DFT results

r2SCAN+rVV10, for the best-conducting or the mean polarisation run on Ge3Te2Se6 [Cccm] finished: ħω at interband Im ε = 1 (best-conducting or mean polarization) = 0.49 eV, lowest plasmon energy (best-conducting or mean polarization) = 1.75 eV